Calculated properties

We ran r2SCAN+rVV10 on orthorhombic Be8Hf9Te8 [Pmm2] and found that its magnetic moment per atom is 0.00 μ_B/atom.